a-Co–Si–B (64 at.% Co, 10 at.% Si and 26 at.% B) | r²SCAN (remark: a learned potential made the glass; this method failed its lab check) | phononic thermal conductivity kph at 300 K 0.85 W/(m K)
a-Zr–Co (67 at.% Zr and 33 at.% Co) | r²SCAN (remark: a learned potential made the glass; this method failed its lab check) | phononic thermal conductivity kph at 300 K 0.63 W/(m K)
amorphous Fe51Ni34B15 | r²SCAN (remark: a learned potential made the glass; this method failed its lab check) | phononic thermal conductivity kph at 300 K 0.94 W/(m K)
amorphous Co35Fe30P23Si12 | r²SCAN (remark: a learned potential made the glass; this method failed its lab check) | phononic thermal conductivity kph at 300 K 0.78 W/(m K)